First-principles data

Q: What does GGA-PBEsol give for K3Sc3Se2STe3 in Cm?
A: The E<sub>form</sub> is -1.46 eV atom⁻¹.

Task: estimate the MACE-MPA-0 (machine-learned potential) result for ordered Mg<sub>0.5</sub>Hg<sub>0.5</sub>O in Pmmn.
Answer: lowest optical-branch frequency at the BZ center (negative for an imaginary mode) 48.27 cm-1